DFT results

With PBEsol+SOC, we obtain for TaTi2Co9 (#164) (remark: doubtful: it includes the strain energy of another functional's geometry) a ΔH_mix relative to TiCo3 (Pm-3m) and TaCo3 (Pm-3m) of -8.929 meV atom⁻¹.